Simulation summary

We ran PBEsol on a Vac_Ti^{0} center in Al6ScTi (space group P4/mmm, No. 123) (64-site supercell) and found that its near-Fermi-level density of states (DOS, window half-width ≈ 0.4 eV) is 0.391 states/eV per atom. We ran HSE06 on URe2 (space group P63/mmc) and found that its near-Fermi-level density of states (DOS, window half-width ≈ 0.4 eV) is 1.151 states/eV per atom. When Nb6O (space group C2/m, No. 12) is calculated with vdW-DF3-opt2, the near-Fermi-level density of states (DOS, window half-width ≈ 0.4 eV) is 0.722 states/eV per atom. We ran rVV10 on a neutral Sc vacancy (15-fold site) in Sc5Si3 (space group P63/mcm) (32-atom cell) and found that its near-Fermi-level density of states (DOS, window half-width ≈ 0.4 eV) is 0.752 states/eV per atom. When a neutral P vacancy in BaAuP (space group P-3m1) (54-atom cell) is calculated with r2SCAN+SOC, the near-Fermi-level density of states (DOS, window half-width ≈ 0.4 eV) is 0.212 states/eV per atom. We ran revTPSS on Bi substituting for P in Ta3AsP2 (space group P-6m2) (1 in 8) and found that its near-Fermi-level density of states (DOS, window half-width ≈ 0.4 eV) is 0.215 states/eV per atom. We ran HISS on Co6P4Ti (space group P-6m2, No. 187) and found that its near-Fermi-level density of states (DOS, window half-width ≈ 0.4 eV) is 0.349 states/eV per atom. We ran LDA on Ta substituting for Nb in Nb2VMo5 (space group I4/mmm) (25% Ta) and found that its near-Fermi-level density of states (DOS, window half-width ≈ 0.4 eV) is 0.642 states/eV per atom. When CN3Nb2Ta2 (space group P-3m1, No. 164) is calculated with SOGGA, the near-Fermi-level density of states (DOS, window half-width ≈ 0.4 eV) is 0.360 states/eV per atom, the isotropic shear modulus μ (Hill approximation) is 154.7 GPa, the VRH-averaged elastic modulus E is 401.3 GPa, the second-order elastic constant C11 is 509.8 GPa, the second-order elastic constant C12 is 173.9 GPa and the second-order elastic constant C13 is 276.6 GPa. When Ir4SiZn3 (space group I4/mmm, No. 139) is calculated with r²SCAN, the near-Fermi-level density of states (DOS, window half-width ≈ 0.4 eV) is 0.270 states/eV per atom. When a Vac_Ga^{0} center (site 1 of 2) in Ga3Mg (space group I4/mmm, No. 139) (36-site supercell) is calculated with LDA, the near-Fermi-level density of states (DOS, window half-width ≈ 0.4 eV) is 0.378 states/eV per atom. We ran BEEF-vdW on a Vac_Hg^{0} center in HgSb2 (space group P-3m1, No. 164) (27-site supercell) (remark: doubtful) and found that its near-Fermi-level density of states (DOS, window half-width ≈ 0.4 eV) is 0.310 states/eV per atom. When a Pt_Si^{0} center (4-fold site) in NiPt4Si3Sr2 (space group P-4m2, No. 115) (30-site supercell) is calculated with r²SCAN, the near-Fermi-level density of states (DOS, window half-width ≈ 0.4 eV) is 0.562 states/eV per atom. When an O_i^{0} center in Hf2InN5Sc2 (space group C2/m, No. 12) (30-site supercell) is calculated with PBEsol, the near-Fermi-level density of states (DOS, window half-width ≈ 0.4 eV) is 0.192 states/eV per atom. When La2CrIr3P4 (space group P-4m2) is calculated with vdW-DF2 (remark: not the ground state), the near-Fermi-level density of states (DOS, window half-width ≈ 0.4 eV) is 0.412 states/eV per atom, the spin polarization near the Fermi level is 3.85 % and the highest spin magnetic moment among all atomic sites is 2.781 μ_B. We ran SCAN+rVV10 on a Sn_Ge center in CGe3Y5 (space group P63/mcm, No. 193) (16.7% Sn-doped) and found that its near-Fermi-level density of states (DOS, window half-width ≈ 0.4 eV) is 0.457 states/eV per atom. When a Pd_Al center (next to 8 Al and 4 Rh) in Al5Rh2 (space group P63/mmc, No. 194) (1 out of 20) is calculated with HSEsol, the near-Fermi-level density of states (DOS, window half-width ≈ 0.4 eV) is 0.252 states/eV per atom. When an In_Ga center (9-fold site) in Ga5Mn (space group I4/mcm, No. 140) (1 out of 20) is calculated with WC, the near-Fermi-level density of states (DOS, window half-width ≈ 0.4 eV) is 0.583 states/eV per atom, the spin polarization near the Fermi level is -38.84 %, the M_tot per cell is 8.674 μ_B and the highest spin magnetic moment among all atomic sites is 2.173 μ_B. When Au2Pd2W (space group Cm, No. 8) is calculated with MS-B86bl, the near-Fermi-level density of states (DOS, window half-width ≈ 0.4 eV) is 0.560 states/eV per atom. When AsSc4Se4 (space group I4/m, No. 87) is calculated with HSE06, the near-Fermi-level density of states (DOS, window half-width ≈ 0.4 eV) is 0.261 states/eV per atom. We ran PBEsol on a Zn_Ni center in Al3Ni (space group Pnma, No. 62) (1 out of 8) (remark: doubtful) and found that its near-Fermi-level density of states (DOS, window half-width ≈ 0.4 eV) is 0.284 states/eV per atom. We ran r2SCAN+D3(BJ) on a Bi_Nb center in MoNb2Se8W (space group P-6m2, No. 187) (1 out of 6) and found that its near-Fermi-level density of states (DOS, window half-width ≈ 0.4 eV) is 0.320 states/eV per atom. When a Sb_Sn center (next to 6 Au, 2 In and 2 Pd) in Au4InPdSn2 (space group Pm, No. 6) (1 out of 8) is calculated with r²SCAN, the near-Fermi-level density of states (DOS, window half-width ≈ 0.4 eV) is 0.315 states/eV per atom. We ran r2SCAN+rVV10 on Li2MnS4Sc (space group P2/m, No. 10) and found that its near-Fermi-level density of states (DOS, window half-width ≈ 0.4 eV) is 0.201 states/eV per atom, its spin polarization near the Fermi level is 99.56 % and its highest spin magnetic moment among all atomic sites is 3.919 μ_B.